{"compound": "Ni4PtCr5", "space_group": "#123", "method": "SevenNet-0 (machine-learned potential)", "average volume per atom [A^3/atom]": 11.8}